Calculated properties

Calculations on the reaction NHN* → NH* + N* on Ru(10-15) with optB88-vdW//rev-vdW-DF2 (remark: not checked against measurements) yield a ΔE of reaction with adsorbates at infinite separation of -1.24 eV.
With rev-vdW-DF2, we obtain for the reaction CHCCC* → CHC* + C2* on Mo(321) (remark: not checked against measurements) a ΔE of reaction with adsorbates at infinite separation of -0.75 eV.